Simulation summary

Compound	Symmetry	Case	Method	Remark	Mean electron effective mass [m_e]
LaYLu2O6	P4/mmm	-	RPBE	doubtful	4.81
monoclinic GaAl$_{5}$N$_{3}$P$_{3}$	No. 8	biaxial ε$_{∥}$ = +0.5%, (001) plane	DFT-PBEsol	-	0.26
Ba2ZrSnO6	P4/mmm	-	WC	-	0.30
tetragonal Sr$_{2}$TiZrO$_{6}$	No. 123	-	SCAN	doubtful	0.72
tetragonal Ba$_{2}$HfPbO$_{6}$	No. 123	-	DFT-PBEsol	-	0.19
ZrPtS4	P2/c	-	PBE+D3(BJ)	-	1.13
hexagonal WSeS	No. 187	(0001) biaxial strain, ε$_{∥}$ = +2.4%, ε$_{⊥}$ = 0	DFT (LDA)	-	0.42
InScO3	C2/m	-	DFT (LDA)	-	0.42
tetragonal HfTiSi$_{2}$O$_{8}$	No. 119	(001) biaxial strain, ε$_{∥}$ = +2.4%, ε$_{⊥}$ = 0	DFT-PBE	doubtful	3.84
monoclinic Al$_{2}$Ga$_{2}$P$_{3}$As	No. 6	-	DFT-PBE	doubtful	0.31
Mg6CdZnO8	C2/m	-	DFT-r2SCAN	-	0.37
trigonal Zn$_{2}$SSe	No. 156	[0001] axis strained uniaxially by -0.5%	DFT-PBEsol	-	0.13
Li4TeO5	P-1	-	DFT-PBEsol	-	0.65
trigonal Mo$_{2}$Se$_{3}$Te	No. 156	(0001) biaxial strain, ε$_{∥}$ = +2.4%, ε$_{⊥}$ = 0	PBE+D2	-	0.69
Ge2SeTe	-	sheet, +1% uniaxial strain in its plane, at right angles to a shortest lattice vector	r2SCAN+rVV10	-	0.59
CaCO3	Pnma	+1.6% biaxial strain in the (001) plane, other dimensions held	DFT-PBEsol	doubtful: the differences between the cells may be largely numerical noise or rounding	1.40
monoclinic Ta$_{3}$NbN$_{4}$O$_{4}$	No. 8	(100) biaxial strain, ε$_{∥}$ = -3%, ε$_{⊥}$ = 0	DFT-PBE	doubtful	0.78
orthorhombic Sr$_{2}$OCl$_{2}$	No. 65	-	GLLB-SC	-	0.54
tetragonal BaSrTi$_{2}$O$_{6}$	No. 123	biaxial ε$_{∥}$ = +1.2%, (100) plane	DFT-PBE	-	0.61
orthorhombic TiSiO$_{4}$	No. 65	-	PBEsol+U	-	0.89
trigonal GaAlN$_{2}$	No. 156	biaxial ε$_{∥}$ = +1.5%, (11$\bar{2}$0) plane	DFT-r2SCAN	-	0.24
wurtzite BeO	-	-	revPBE+D3(BJ)	-	0.53
monoclinic GaAl$_{3}$O$_{6}$	No. 8	+2% strain along [100], no Poisson relaxation	DFT-PBE	-	0.34
Sb2ClBr5	Amm2	-	DFT-PBE	doubtful	1.41
Ba3Ti2ZrO9	Cmmm	-1.6% biaxial strain in the (001) plane	DFT-PBE	-	0.66
TiWO5	Pmc21	-	DFT-r2SCAN	doubtful	0.98
orthorhombic Ta$_{3}$VO$_{10}$	No. 38	-	PBEsol+U	doubtful: the cell's symmetry or starting geometry may have kept it from a lower structure	1.31
trigonal Hf$_{3}$S$_{4}$Se$_{2}$	No. 156	-	PBE+D3(BJ)	-	0.54
monoclinic ScCu$_{2}$AlO$_{4}$	No. 12	-	DFT-PBEsol	-	0.66
NaLiY2S4	Cm	-	DFT-PBEsol	-	0.47
ScSbSeTe2	P21/m	-4.5% biaxial strain in the (001) plane	PBE+D3(BJ)	doubtful	0.99
monoclinic Zn$_{2}$SiGeN$_{4}$	No. 7	-	DFT (LDA)	-	0.27